Relaxed structures from a DFT study of these cases:
- solid Os(C5Me5)(C6H9O) (C6H9O has SMILES C=C(C)C=C(C)[O-]); molecular crystal, hypothetical packing copied from the Ru analogue
- gaseous Os(C5Me5)(C6H9O) (C6H9O has SMILES C=C(C)C=C(C)[O-]); hypothetical packing copied from the Ru analogue

They can include metastable forms, forms that only their symmetry keeps from distorting, and reference structures, such as a clean host or a free molecule. Many lattices were held, and may come from another functional.

The crystal (OsC16H24O), relaxed in rev-vdW-DF2 with the lattice free:
{"group": "P2_12_12_1", "cell": {"a": 10.433, "b": 11.038, "c": 12.648}, "sites": [["C", "4a", 0.0032, 0.2006, 0.3326], ["C", "4a", 0.0468, 0.7027, 0.776], ["C", "4a", 0.0617, 0.7741, 0.2451], ["C", "4a", 0.1069, 0.2432, 0.3974], ["C", "4a", 0.1117, 0.4146, 0.9952], ["C", "4a", 0.1141, 0.1273, 0.0158], ["C", "4a", 0.1454, 0.3686, 0.3948], ["C", "4a", 0.1544, 0.71, 0.6981], ["C", "4a", 0.1574, 0.7196, 0.3199], ["C", "4a", 0.1632, 0.4794, 0.6485], ["C", "4a", 0.1838, 0.1517, 0.4591], ["C", "4a", 0.1842, 0.9458, 0.695], ["C", "4a", 0.1945, 0.2137, 0.0783], ["C", "4a", 0.1954, 0.3432, 0.0684], ["C", "4a", 0.21, 0.6074, 0.6417], ["C", "4a", 0.2154, 0.8197, 0.6602], ["H", "4a", 0.01, 0.6024, 0.174], ["H", "4a", 0.0189, 0.3691, 0.983], ["H", "4a", 0.0217, 0.1676, 0.9924], ["H", "4a", 0.0442, 0.7825, 0.8282], ["H", "4a", 0.0468, 0.197, 0.7648], ["H", "4a", 0.0558, 0.6217, 0.8263], ["H", "4a", 0.074, 0.4408, 0.3991], ["H", "4a", 0.0827, 0.4634, 0.5934], ["H", "4a", 0.0923, 0.5056, 0.0269], ["H", "4a", 0.0945, 0.0443, 0.0613], ["H", "4a", 0.1103, 0.9859, 0.6433], ["H", "4a", 0.1295, 0.4585, 0.7289], ["H", "4a", 0.1453, 0.7582, 0.3995], ["H", "4a", 0.1463, 0.9465, 0.7762], ["H", "4a", 0.1486, 0.6203, 0.3233], ["H", "4a", 0.1501, 0.1494, 0.5419], ["H", "4a", 0.1575, 0.4256, 0.917], ["H", "4a", 0.1643, 0.1003, 0.9424], ["H", "4a", 0.1748, 0.0598, 0.4259], ["H", "4a", 0.214, 0.8229, 0.9616], ["H", "4a", 0.2305, 0.9954, 0.1934], ["H", "4a", 0.2358, 0.388, 0.4351], ["H", "4a", 0.2391, 0.414, 0.6286], ["H", "4a", 0.2447, 0.258, 0.7929], ["O", "4a", 0.0403, 0.8927, 0.2474], ["Os", "4a", 0.1439, 0.3015, 0.2343]]}

A free molecule (16 C, 24 H, 1 O and 1 Os atoms), relaxed in rev-vdW-DF2:
42
pbc="F F F"
H 2.879 2.559 -2.426
H 1.151 2.253 -2.705
H 1.676 3.206 -1.276
H 3.303 0.033 2.972
H 1.801 0.992 2.896
H 1.733 -0.788 3.065
H -2.209 -3.466 -0.497
H -0.744 -3.318 -1.5
H -0.596 -3.559 0.25
H -2.494 -1.044 -3.118
H -1.093 0.021 -3.394
H -0.839 -1.706 -3.084
H -2.162 -1.868 2.605
H -0.507 -2.446 2.302
H -0.769 -0.873 3.086
H -1.276 2.865 -0.883
H -1.369 2.018 -2.442
H -2.833 2.224 -1.456
H -2.521 1.746 2.034
H -0.905 1.351 2.665
H -1.082 2.572 1.389
H 2.745 -1.673 -0.409
H 2.008 -2.249 1.184
H 2.22 2.03 0.781
O 1.979 -0.086 -1.796
C 1.918 2.352 -1.925
C 2.269 0.045 2.586
C -1.185 -3.052 -0.528
C -1.454 -0.837 -2.81
C -1.147 -1.55 2.307
C -1.748 2.021 -1.409
C -1.461 1.606 1.752
C 2.171 -1.422 0.484
C 2.266 1.063 0.271
C 2.031 1.065 -1.153
C 2.277 -0.121 1.086
C -1.198 -1.571 -0.32
C -1.383 -0.568 -1.341
C -1.165 -0.885 0.966
C -1.477 0.723 -0.718
C -1.319 0.538 0.712
Os 0.504 -0.201 -0.203

A free molecule (16 C, 24 H, 1 O and 1 Os atoms), relaxed in rev-vdW-DF2:
42
pbc="F F F"
H 3.23 1.356 2.903
H 1.464 1.485 3.058
H 2.256 -0.128 3.092
H 3.388 -2.096 -1.967
H 2.127 -2.708 -0.864
H 1.685 -2.034 -2.461
H -1.53 2.816 -1.881
H -1.364 1.469 -3.022
H -2.946 1.812 -2.281
H -2.813 2.794 1.122
H -1.253 2.694 1.976
H -1.315 3.339 0.326
H -2.388 -1.633 -2.577
H -0.925 -0.818 -3.175
H -0.783 -2.314 -2.228
H -2.336 -0.324 3.079
H -0.651 -0.892 3.055
H -1.002 0.845 3.178
H -1.967 -3.006 0.81
H -0.457 -3.093 -0.126
H -0.409 -2.646 1.592
H 2.287 1.56 -1.689
H 1.527 0.33 -2.838
H 2.653 -1.284 0.99
O 1.81 1.909 0.476
C 2.275 0.873 2.637
C 2.361 -1.923 -1.601
C -1.857 1.788 -2.093
C -1.738 2.578 0.996
C -1.345 -1.374 -2.323
C -1.322 -0.094 2.704
C -0.981 -2.53 0.659
C 1.83 0.578 -1.814
C 2.456 -0.382 0.403
C 2.148 0.82 1.139
C 2.25 -0.539 -1.011
C -1.528 0.866 -0.961
C -1.537 1.203 0.444
C -1.284 -0.568 -1.064
C -1.317 0.012 1.213
C -1.132 -1.088 0.285
Os 0.436 0.349 -0.159
